Calculated properties

We ran HSE on the (10-11) surface of Pd2CuSn4 in R-3m (7.4 Å film) and found that its theoretical E_g is 0.00 eV. When the lanthanum yttrium scandium oxide LaY2ScO6 in Cm is calculated with SevenNet-0 (machine-learned potential) (remark: without LO-TO splitting), the top zone-centre optical mode is 591 cm⁻¹. We ran r²SCAN on Au3Mg4 intermetallic in Fmmm and found that its cell length a is 5.000 Å, its b-axis length is 5.003 Å, its c is 20.71 Å, its ρ is 8.822 g/cm3, its mean NN distance is 2.777 Å and its mean interatomic distance between magnesium and its 10 nearest neighbouring atoms is 2.937 Å. We ran HSE on the samarium cobalt silicide SmCo2Si2 in I4/mmm and found that its net magnetization is 1.16 μB/atom. When the Co_Mg defect in β-NaFeO2-type magnesium silicon nitride (1 in 8) is calculated with HSE, the cell length a is 5.264 Å, the b-axis length is 6.429 Å, the c is 4.981 Å, the average nearest-neighbor distance at the 4-coordinate dopant site is 2.068 Å and the atomic volume change ΔΩ/Ω_0 is -0.335 %. When the Ni_Zn defect in zinc nitride ZnN6 in P1 (1 in 4) is calculated with r²SCAN (remark: doubtful: a label or description may not fit the structure that was computed), the average nearest-neighbor distance at the 4-coordinate dopant site is 2.047 Å. When the Ta_U defect (18-fold site) in uranium cobalt boride UCo4B in P6/mmm (1 in 6) is calculated with DFT-LDA (remark: doubtful), the density of states within about 0.4 eV of the Fermi energy is 1.234 states/eV per atom, the spin polarization around the Fermi energy is -19.97 %, the total spin moment per cell is 4.27 μB and the maximum local spin moment is 0.720 μB. We ran DFT-LDA on the Sb_As defect (site 4 of 4) in GaAl4PAs4 in P1 (1 in 12) (remark: doubtful: it includes the strain energy of another functional's geometry) and found that its substitution energy E_sub is 0.84 eV. We ran r²SCAN on the Vac_Co^{0} defect in CoNi2 intermetallic in Immm (27-atom cell) and found that its density of states within about 0.4 eV of the Fermi energy is 0.971 states/eV per atom, its spin polarization around the Fermi energy is -70.98 %, its total spin moment per cell is 27.95 μB and its maximum local spin moment is 2.083 μB. We ran r²SCAN on the Au_Cu defect in copper zirconium phosphide CuZrP2 in P4/nmm (1 in 8) and found that its density of states within about 0.4 eV of the Fermi energy is 0.273 states/eV per atom. When the Vac_S^{0} defect (site 3 of 3) in TiSn3S7Se in R3m (24-atom cell, from the pure elements) is calculated with MS2 (remark: doubtful: it includes the strain energy of another functional's geometry), the energy of formation is 1.52 eV. When Ga substituting for Ge (site 2 of 3) in ZrNi6Ge6 in P-31m (1 in 18) is calculated with HSEsol, the density of states within about 0.4 eV of the Fermi energy is 0.432 states/eV per atom. When Y8SbB18 in C2/c (far pair) is calculated with r²SCAN, the minimum Sb–Sb separation is 5.094 Å. When As substituting for Te in LaYO2Te in I4mm (1 in 5) is calculated with HSE, the theoretical largest energy gap near the Fermi level is 1.575 eV, the theoretical energy of the lowest unoccupied state relative to the highest occupied state is 0.000 eV, the total spin moment per cell is 1 μB and the maximum local spin moment is 0.512 μB. When the (10-10) surface of Fe2Co3Ga in P-3m1 (10.3 Å film) is calculated with r2SCAN+rVV10, the net magnetization is 1.73 μB/atom. When a 2D form of GeBiTe3 in P-31m (4 layers) is calculated with r2SCAN+D3(BJ), the reciprocal of the direction-averaged inverse hole effective mass is 0.795 m_0. We ran HSE on the Ir_Nb^{0} defect (12-fold site) in Nb4Ru5Ir intermetallic in P-1 (30-atom cell, from the pure elements) (remark: doubtful: it includes the strain energy of another functional's geometry) and found that its energy of formation is 1.14 eV. When Li6NCl3 in P-3m1 is calculated with HSE, the theoretical E_g^dir is 3.341 eV. We ran GGA-PBEsol on the (11-20) surface plane of In2Al2BAs5 in R3m (8.0 Å film) and found that its electron affinity is 4.12 eV. When the Ni_Co^{0} defect in CoNi intermetallic in P-3m1 (36-atom cell, Ni-rich) is calculated with SevenNet-0 (machine-learned potential), the energy of formation is 0.13 eV. We ran GGA-PBEsol on the Vac_Sr^{0} defect (next to 4 Ga and 3 Zn) in Sr4Zn3Ga intermetallic in Pmm2 (32-atom cell) and found that its density of states within about 0.4 eV of the Fermi energy is 0.826 states/eV per atom. We ran HSE on Au substituting for Ge in chalcopyrite CdGeP2 in I-42d (1 in 10) and found that its theoretical largest energy gap near the Fermi level is 1.120 eV and its theoretical energy of the lowest unoccupied state relative to the highest occupied state is 0.000 eV. Measurements on CdGeP2 (chalcopyrite, I-42d) find a band gap of 1.72 eV (300 K, direct, undoped). We ran rev-vdW-DF2 on the (110) surface of LaCN2F in P21/m (12.6 Å film) (remark: doubtful: it includes the strain energy of another functional's geometry) and found that its surface energy is 0.70 J m⁻². When Mg2Rh5AlB2 in P4/mbm is calculated with r²SCAN, the density of states within about 0.4 eV of the Fermi energy is 0.263 states/eV per atom. We ran DFT-LDA on the (001) surface plane of ScSbO4 in P2_1/c (10.5 Å film) (remark: doubtful: it includes the strain energy of another functional's geometry) and found that its surface energy is 1.64 J m⁻². We ran MS-PBEl on the Bi_Sb defect (8-fold site) in rubidium antimonide RbSb in P2_1/c (1 in 16) (remark: doubtful: it includes the strain energy of another functional's geometry) and found that its substitution energy E_sub is 0.20 eV. When Ba3In2O4S2 in I4/mmm is calculated with GGA-PBEsol, the electron effective mass m* is 0.17 m_0. We ran r2SCAN+SOC on the Vac_Zr^{0} defect (site 1 of 3) in HfZr3Sb2P2 in P3m1 (32-atom cell, from the pure elements) (remark: doubtful: it includes the strain energy of another functional's geometry) and found that its energy of formation is 3.78 eV. We ran vdW-DF-C09 on the O_i^{0} defect in cesium potassium sulfide CsKS in P4/nmm (24-atom cell) and found that its theoretical largest energy gap near the Fermi level is 2.176 eV and its theoretical energy of the lowest unoccupied state relative to the highest occupied state is 2.176 eV. When the Si_In defect (next to 1 As and 5 Sb) in In7As3Sb4 in C2/m (1 in 21) is calculated with GGA-PBEsol, the substitution energy E_sub is 0.47 eV. We ran vdW-DF-cx+U on CoSeBr in C2/m and found that its theoretical E_g is 0.92 eV. When the (001) surface of scheelite-type BaMoO4 in I41/a (6.3 Å film) is calculated with HISS, the theoretical E_g is 6.42 eV. When bulk BaMoO4 (scheelite, I41/a) is measured, the optical gap is 4.3 eV (powder, solid-state synthesis at 900 C, crystallite size 154 nm, UV-Vis absorption).